{"compound": "layered hexagonal GaN co-doped with 12.5 cat% Li and 25 cat% Zr, held flat", "system": "cell and ions relaxed to zero stress, single Ga₃₀Zr₁₂Li₆N₄₈ SQS cell", "method": "r2SCAN+rVV10", "V per cation [Å³]": 23.79, "ratio of the c to the a lattice parameter": 1.335}
{"compound": "Q³ α-cristobalite SiO₂(101) surface (4.9 SiOH nm⁻²)", "system": "band of the symmetric C-H stretch of CH3 bonded to C (mixed with the symmetric C-H stretch of CH2 bonded to C and N; 2 modes per cell) at the reacting site after the step O-SiMe3* + SiH2(NEt2)2 → O-SiH2(NEt2)* + SiMe3(NEt2) (earlier: SiMe3(NMe2) binds at O-H and loses NMe2 as HNMe2), cell area 1.6 nm²", "method": "rev-vdW-DF2", "remark": "the product may have lower forms", "mean bond distance of the stretching bonds [Å]": 1.102}
{"compound": "Ta₅N₆", "space_group": "P6₃/mcm", "system": "migration of the Mn interstitial", "method": "DFT-r2SCAN", "remark": "not checked against measurements; the ideal crystal is unstable in this method; a lower path may be missing; may be a little too low, as the path may rely on the cell's periodic images", "migration energy in the (001) plane [eV]": 3.76, "upper bound on the 3D migration barrier [eV]": 7.37, "transition-state solution energy of Mn, highest saddle, vs. elemental bulk Mn [eV]": 5.24}
{"compound": "pristine (001) facet of m-HfO₂", "system": "surface Hf atom (bonded to 5 O and H, and to C of the adsorbate; 0.8 Å below the adsorbate-free surface's top heavy atom) beside intact adsorbed GaEt3, adsorbed at an areal density of 0.95/nm²", "method": "r2SCAN on r2SCAN+rVV10 geometries", "remark": "the surface is metastable, as it has a lower form", "Bader effective charge of hafnium in the ground state [e]": 2.57, "Bader charge on core-ionised Hf, counting the hole's positive charge [e]": 2.63}